DFT results

The Co_In defect in bixbyite indium oxide [Ia-3, No. 206] (charge +1, spin 1/2, on the In site with 6 O at a mean 2.18 Å, about S6 symmetry, nucleus: In with 6 O at 2.17 to 2.21 Å, 5.07 Å from the atom with the most spin, mean of 6 alike) was studied in r²SCAN on HSE06 geometries, where its ¹¹⁵In nuclear quadrupole coupling constant equals 147 MHz and its spin density integrated over the atom's Voronoi cell equals 0.000 electrons.